Simulation summary

According to PBEsol ΔSCF on r2SCAN+rVV10 geometries, a surface Hf atom (bonded to 6 O, and to O of the adsorbate; 1.8 Å below the adsorbate-free surface's top heavy atom) beside intact adsorbed BuOH on hydroxylated monoclinic HfO2(-111), with 2.3 terminal OH and 2.3 bridging OH per nm² (coverage 0.76 per nm²) (remark: its lab check passed, but had no case like this; its calibration, in a metal, may not carry over; less sure for a transition metal in a compound) has a Hf 4f7/2 core ionization energy (relative to the vacuum level of the surface with no adsorbate, calibrated using one experimental peak) of 21.11 eV.